Computed values

At the r²SCAN level, WRh2Pt2 (C2/m) shows a tungsten 5d density of states at the Fermi energy per eV per tungsten atom of 0.74, a rhodium 4d density of states at the Fermi energy per eV per rhodium atom of 1.23 and a platinum 5d density of states at the Fermi energy per eV per platinum atom of 0.81.
At the r2SCAN+rVV10 shifted to the HSE06 gap level, C18H12BrNO3 (P1) shows a refractive index at 589 nm in a direction 41° from the b axis of 1.70, a n(589 nm) at 58° from the a axis of 1.92 and a n at 589 nm along the indicatrix axis 48° from the crystallographic c axis of 1.96.
According to r²SCAN, Ca₂NiPt₄Ga₃ (P4̄m2) has an average Ca Bader charge of 1.45 e, an average Ni Bader charge of 0.08 e, an average Pt Bader charge of -1.13 e and an average Ga Bader charge of 0.51 e.
At the r²SCAN level, NbCuZn11 (C2/m) shows a Fermi-level density of states of 0.24 per eV per atom.
At the r2SCAN+U level, Ni2O(SO4) (I41/amd) shows a Curie–Weiss temperature of 5.3 K.
At the r2SCAN+rVV10 level, Rb₂Mg₂S₃ (C2/m) shows a K0 of 32 GPa.
According to r²SCAN, Nd₄PdO₇ (P1̄) has a Pugh's ductility index (B/G) of 2.38, a longitudinal acoustic velocity of 5.45 km/s, a sound velocity vT (shear mode) of 2.83 km/s, a Debye velocity of 3.16 km/s, a Debye temperature of 382 K and a minimal lattice thermal conductivity (k_min) of 1.0 W m-1 K-1.
At the r²SCAN level, Sc2FeRu5B2 (P4/mbm) shows a magnetic moment per atom of 0.00 μB/atom.
According to r²SCAN, Y4Sc (I4/mmm) (remark: metallic, and in good metals electrons carry most of the heat) has a Pugh's ductility index (B/G) of 1.53, a longitudinal acoustic velocity of 4.29 km/s, a sound velocity vT (shear mode) of 2.53 km/s, a Debye velocity of 2.81 km/s, a Debye temperature of 264 K and a minimal lattice thermal conductivity (k_min) of 0.52 W m-1 K-1.
At the r²SCAN level, MnTi₂Se₄ (C2/m) shows a Ti–Se nearest-neighbor distance of 2.55 Å and a Mn–Se nearest-neighbor distance of 2.63 Å.
According to r2SCAN+rVV10, C₁₁H₁₃ClN₂O₂ (P2₁) has an average C Bader charge of 0.23 e, an average H Bader charge of 0.24 e, an average O Bader charge of -1.23 e, an average N Bader charge of -1.25 e and an average Cl Bader charge of -0.75 e.
At the r2SCAN+rVV10 shifted to the HSE06 gap level, C₆H₁₈CaN₂O₇ (C2/c) shows a threshold energy for direct absorption of 1 per micrometer of 7.11 eV, a calculated absorption onset energy minus bandgap of 0.61 eV, a threshold energy for direct absorption of 10 per micrometer of 7.69 eV, an α_dir(589 nm) of 0.00 per μm and an ideal PCE at 0.5 μm absorber thickness (direct transitions only) of 0.0 %.